ZnS (zinc(II) sulfide) (space group Pa-3, #205), (100)-oriented surface / r2SCAN meta-GGA / E_surf 0.42 J/m²
RbGa5SnP6 (space group P3m1, #156), (0001)-oriented surface / r2SCAN meta-GGA (remark: may be polar) / E_surf 0.54 J/m²
HgGa2SiSb4 (space group I-42m, #121), (211)-oriented surface / r2SCAN meta-GGA / E_surf 0.57 J/m²
K3TeSeSBr (space group Pm, #6), (010)-oriented surface / r2SCAN meta-GGA / E_surf 0.20 J/m²
CdZnSb3As (space group P21/c), (010) surface / r2SCAN meta-GGA / E_surf 0.41 J/m²
CdGa3SnP5 (space group P1, #1), (112)-oriented surface / r²SCAN+rVV10 / E_surf 1.08 J/m²
Hf2CoRhSb2 (space group I-42d, #122), (101)-oriented surface, NSP calculation / r2SCAN meta-GGA (remark: may be polar) / E_surf 1.93 J/m²
Ni2Al2Ge2O9 (space group P-3c1), (0001) surface / r²SCAN+U (remark: may be polar) / E_surf 1.74 J/m²